Simulation summary

According to r2SCAN, the H interstitial near the interfaces of a Hf0.5Zr0.5O2/SiO2/Si(001) gate stack (1.6 Å into the amorphous SiO2 from interface 1, the upper (001) face of Si against SiO2, bonded to 1 Si at charge +1, bonded to 1 Si at charge -1, Fermi level at the VBM of Si, against H2 molecules) (remark: one site in one model; probably a metastable form; not converged with the cell's size; not checked against measurements) has a formation energy (charge +1) of 0.88 eV.
At the binary-encounter-Bethe (BEB) theory on Hartree-Fock orbitals with an ωB97M-V threshold level, gaseous IrS2 (name: iridium disulfide) (remark: not checked against measurements; Hartree-Fock's electronic state may differ from DFT's; spin-contaminated) shows an electron-impact ionization rate coefficient (Maxwellian electrons, kT = 2 eV) of 4.2e-16 m³/s, an electron-impact ionization rate coefficient (Maxwellian electrons, kT = 3 eV) of 3.2e-15 m³/s, an electron-impact ionization rate coefficient (Maxwellian electrons, kT = 5 eV) of 1.9e-14 m³/s and an electron-impact ionization rate coefficient (Maxwellian electrons, kT = 10 eV) of 9.3e-14 m³/s.
According to rev-vdW-DF2, the band of the wag of CH2 bonded to C and Si (one mode per cell) at the reacting site after the step O-H* + Si(nPr)Cl3 → O-Si(nPr)Cl2* + HCl on amorphous SiO2 surface model (OH coverage = 4.1 nm⁻²) (computational cell 1.5 nm² in area) (remark: such values missed their lab check in r2SCAN+rVV10; one small patch, and a learned potential made the glass; the product may have lower forms) has a harmonic wavenumber of 1190 cm-1.
According to RPBE, the •Si≡O3 defect near the SiO2/Si(110) interface (4.3 Å into the amorphous SiO2 from interface 2, total charge 0, reaction: Si• + HF → Si-F + H) (remark: one path at one site in one model; the released atom ends up bonded, not free; may include a change elsewhere in the stack; the reactants have a lower arrangement; not checked against measurements) has a forward barrier of 0.07 eV.
According to r²SCAN-D4//PBE0-D3(BJ), the gas-phase reaction Al(C2H5)2(MeCp) → AlH(C2H5)(MeCp) + C2H4 (remark: the same calculation in ωB97M-V missed its lab check) has a reaction enthalpy at 298 K of 118.4 kJ/mol.
At the r²SCAN-D4//ωB97X-D3(BJ) level, the gas-phase dissociative ionization e⁻ + SnMe3(Me-amd) → SnMe2(Me-amd) + CH3⁺ + 2 e⁻ (Me-amd: N,N'-dimethylacetamidinato) (remark: not checked against measurements) shows a thermochemical threshold energy at 0 K of 12.71 eV.
At the optB88-vdW//rev-vdW-DF2 level, the bond-breaking step that turns adsorbed CH3NH into adsorbed CH2NH plus hydrogen adatom on Hf/N-terminated HfN(100) (remark: the same calculation in rev-vdW-DF2 missed its lab check; the program warned about an electronic state) shows an activation barrier from the adsorbed reactant of 0.80 eV.
At the HSE06 on r²SCAN geometries level, an O atom (bonded to 2 In and 1 Ga at 1.88 to 2.20 Å) in amorphous indium gallium zinc oxide with an atomic ratio of In:Ga:Zn = 2:1:1 (defect-free, melt-quenched sample 1) (remark: such values missed their lab check; a learned potential made the glass) shows a quadrupole coupling C_Q of ¹⁷O of 5.39 MHz.
According to DD-r²SCAN, an oxygen divacancy (VO–VO) in monoclinic HfO2 (P21/c) (ground-state configuration in each charge state) (remark: the supercell may bias an open shell's anisotropy; not checked against measurements) has a slope of the formation energy with tensile biaxial strain in the (001) plane (charge -1, Fermi level at the valence band top) of -18 meV/% and a slope of the formation energy with tensile strain under uniaxial stress along [100] (charge -1, Fermi level at the valence band top) of -63 meV/%.
According to rev-vdW-DF2//r²SCAN+rVV10, a full inhibitor layer of 1,3-diisopropylimidazol-2-ylidene (bound by IiPr → C9H15N2* + ½ H2) on clean W(110) (surface cell area 1.48 nm², 1.3 molecules nm⁻²) (remark: r2SCAN+rVV10 missed its lab check on layers' densities and losses) has a mean reaction energy per molecule of -3.33 eV and a reaction energy of putting back the most weakly held molecule of -3.25 eV.
According to HSE06, an Al–N defect pair (AlSi–NSi) in diamond cubic Si (charge -1, spin 1/2, about Cs symmetry, nucleus: Al with 1 N at 1.95 Å and 3 Si at 2.45 to 2.50 Å, part of the defect, 3.67 Å from the atom with the most spin) (remark: the isotropic part lacks core polarization) has an isotropic ²⁷Al hyperfine coupling a of -5.27 MHz and an axial ²⁷Al hyperfine coupling b (A∥ = a + 2b) of 0.56 MHz.
At the rev-vdW-DF2//r²SCAN+rVV10 level, the reaction [C6H6N]* + HfCl4 → Cl* + [C6H6N]HfCl3 at a full inhibitor layer of aniline (bound by aniline → C6H6N* + H*; 4.5 per nm²), less one molecule per cell, on clean C54-TiSi2(001) surface (1.57 nm² of surface per supercell) (remark: not checked against measurements; the slab has a lower form) shows a reaction energy (from the separated reactants to the separated products) of 0.43 eV.
At the rev-vdW-DF2//r²SCAN+rVV10 level, the reaction Y* + F* + CH3OH(g) → Y(OCH3)* + HF(g) at a top Y atom (originally bonded to 8 F) on YF3(010) slab (periodic surface cell, 1.66 nm² in area) (remark: not checked against measurements) shows a reaction energy of the ligand's uptake of 0.50 eV.
At the r²SCAN ΔSCF level, a Ga–Ta defect pair (GaSn–TaSn) in cassiterite (SnO2) (charge 0, atom: Ga with 6 O at 1.97 to 2.16 Å, part of the defect) (remark: such values missed their lab check, which had only other elements) shows a core-level Ga 2p binding-energy shift (relative to Ga on Sn's site at charge -1) of 0.74 eV, an initial-state part of the Ga 2p shift (relative to Ga on Sn's site at charge -1) of 0.78 eV and a final-state (screening) part of the Ga 2p shift (relative to Ga on Sn's site at charge -1) of -0.04 eV.
According to transition-state theory on r²SCAN+rVV10, the reaction Ru(C6H6)(chd) → Ru(C6H6)* + chd (Ru(C6H6)(chd) = (benzene)(1,3-cyclohexadiene)ruthenium) on model native oxide of Mo: a-MoO3, 4.1 OH nm⁻² (1.46 nm² slab cell, gas phase at 10 Pa) (remark: this method missed its lab check on sticking probabilities; a lower path may exist; an upper limit; from a constrained structure, not a true saddle; one patch of a glass that a learned potential made; with estimated vibrations) has a log10 of the prefactor of the reaction from the adsorbed state in s⁻¹ (250 °C) of 12.5 and a log10 of the rate constant of the reaction from the adsorbed state in s⁻¹ (250 °C) of -6.4.
According to HISS, an O vacancy near the interface of amorphous HfO2 on amorphous InGaZn4O7 (5.4 Å into the amorphous HfO2 from interface 1) (remark: one site in one model; one charge is only metastable; the defect moves or rebonds away from this site; a lower structure may be missing; the same calculation in HSE06 missed its lab check) has a transition level above valence band of amorphous InGaZn4O7 (+2/+1) of 6.32 eV and a transition level above valence band of amorphous InGaZn4O7 (+2/0) of 5.20 eV.
At the transition-state theory on ωB97M(2)//PBE0-D3(BJ) level, the gas-phase reaction S(OEt)2 → SH(OEt) + MeCHO (remark: not checked against measurements) shows a log10 of the high-pressure rate constant in s⁻¹ (200 °C) of -11.5, a log10 of the high-pressure rate constant in s⁻¹ (300 °C) of -7.2 and a log10 of the high-pressure rate constant in s⁻¹ (400 °C) of -4.1.
According to r²SCAN+rVV10//rev-vdW-DF2, the reaction HCOOH* + O* → HCOO* + OH* on the Ru(10-11) surface (remark: the same calculation in rev-vdW-DF2 missed its lab check) has an activation barrier from the separately adsorbed reactants of 0.20 eV.
At the LAK on r²SCAN geometries level, an O atom (bonded to 2 In and 1 Zn; 3.00 Å from the defect) at an O vacancy holding one H (charge -1; as H on metal; the missing O was bonded to 2 In and 1 Ga; nearest metals Ga at 1.7 Å, In at 1.9 Å, Ga at 3.3 Å, Zn at 3.6 Å and In at 3.7 Å) in low-density a-InGaZnO4 model with ρ = 4.75 g·cm⁻³ (remark: such values missed their lab check; a learned potential made the glass; it may ionize in a larger cell; metals trap two of the electrons, and in HSE06 such forms are almost never as stable as charge +1) shows a quadrupole coupling C_Q of ¹⁷O of 5.17 MHz.
According to LDA, calcium-doped ZrO2 in the polar Pca2_1 phase, Ca on 3.12% of cation sites with compensating V_O on 1.56% of O sites ((001)-oriented film, ε = 0% (biaxial), one Zr31CaO63 special quasirandom structure, monodomain, x1 along the long cell axis, x3 along P referenced to fluorite) (remark: not checked against measurements) has an elastic constant C11 of 385 GPa, an elastic constant C22 of 380 GPa, an elastic constant C33 of 371 GPa, an elastic constant C23 of 132 GPa, an elastic constant C13 of 131 GPa and an elastic constant C12 of 163 GPa.
According to HSE06, an O vacancy near the interface of amorphous ZrO2 on amorphous Al2O3 (4.2 Å into the amorphous ZrO2 from interface 1, at a site bonded to 3 Zr) (remark: one site in one model; the glass itself may hold the carrier; this method missed its lab check) has a vertical level above valence band of amorphous ZrO2 (charge +1 to 0) of 5.21 eV, a relaxation energy after the vertical transition (charge +1 to 0) of 0.90 eV, a vertical level above valence band of amorphous ZrO2 (charge 0 to +1) of 3.31 eV, a relaxation energy after the vertical transition (charge 0 to +1) of 1.00 eV and a mass-weighted displacement ΔQ between the charge states (+1/0) of 2.8 amu^½ Å.
At the HSE06 on r²SCAN geometries level, an O atom (bonded to 4 In; 2.73 Å from the defect) at an O vacancy (charge 0; the missing O was bonded to 3 In; nearest metals In at 1.4 Å, In at 2.1 Å, In at 2.4 Å, In at 3.3 Å and In at 3.3 Å) in a-In-Zn-O (cation ratio In:Zn = 2:1) (remark: such values missed their lab check; a learned potential made the glass) shows a quadrupole coupling C_Q of ¹⁷O of -3.52 MHz.
According to ωB97M-V//ωB97X-D3(BJ), the gas-phase dissociation GeCl2(NMe2)2⁺ → GeCl(NMe2)2 + Cl⁺ (remark: not checked against measurements) has a dissociation energy at 0 K of 9.03 eV.
According to PBE0-D3(BJ)/SMD//B3LYP-D4, the aqueous cleavage of the Si-N bond of Si(NH2)(OH)2-N(SiH3)2 (a cluster model of silicon nitride) by F⁻ (3 further explicit waters, etchant at 1 mol/L, associative path) (remark: this method missed its lab check; ωB97M-V's Si-N barriers are far below those from measured etch rates) has a Gibbs energy barrier at 25 °C (largest rise from the reactants or any minimum reached first) of 78.4 kJ/mol and a log10 of the Eyring rate per bond in s⁻¹ (25 °C, 1 mol/L of etchant) of -0.9.